Calculated properties

According to HSE06 ΔSCF on r2SCAN+rVV10 geometries, an O atom (bonded to C and Al; accepting an H bond from O; one of 2 alike) of intact adsorbed Al(OiPr)3 on (101)-oriented α-cristobalite SiO2 with a single-silanol surface concentration of 4.9 × 10¹⁴ cm⁻² (coverage 0.61 per nm²) (remark: its lab check passed, but had no case like this) has an O 1s binding energy (referenced to the vacuum level of the adsorbate-free surface, calibrated to one measured line) of 536.49 eV and a binding energy offset of the oxygen 1s photoemission peak from the substrate's own peak of -1.47 eV.
At the PBEsol ΔSCF on r2SCAN+rVV10 geometries level, an O atom (bonded to C and Ti; accepting 2 H bonds from O; one of 4 alike) of intact adsorbed Ti(OiPr)4 on hydroxylated α-Al2O3(0001) surface with 15.3 bridging OH groups per nm² (coverage 0.73 per nm²) (remark: its lab check passed, but had no case like this) shows an O 1s binding energy (referenced to the vacuum level of the adsorbate-free surface, calibrated to one measured line) of 535.72 eV and a binding energy offset of the oxygen 1s photoemission peak from the substrate's own peak of 1.38 eV.